Simulation summary

sodium ozonide (Imm2)
functional: r2SCAN
average second-order on-site IFC of Na atoms: 50 N/m
average second-order on-site IFC of O atoms: 277 N/m

germanium triphosphide (R-3m)
functional: r²SCAN+rVV10
one-dimensional rms displacement of Ge atoms at 298 K: 0.089 Å
one-dimensional rms displacement of P atoms at 298 K: 0.085 Å

Ca3O4Zn (Pmn21)
functional: r2SCAN
maximum thickness-shear electromechanical coupling coefficient k²: 9.7 %
maximum e31,f: 0.81 C/m2
energy harvesting figure of merit in the optimum orientation: 5.9 GPa

SrAl2Si2 (P-3m1), holes
functional: HSE06 + spin-orbit coupling
peak relaxation-time-normalized power factor at room temperature: 5.7 ×10¹⁰ W/(m K² s)
peak relaxation-time-normalized power factor at 600 K: 18 ×10¹⁰ W/(m K² s)
peak relaxation-time-normalized power factor at 900 K: 33 ×10¹⁰ W/(m K² s)